At the r²SCAN+D3(BJ) level, SnAlBaH in P3m1 (remark: doubtful: it includes the strain energy of another functional's geometry) shows a ΔEf of -0.6 eV per atom.
At the PET-OMat-S (machine-learned potential) level, Sn2SrBaN4 in I-4 (1/1 SL) shows a cell volume per atom of 18 Å³/atom.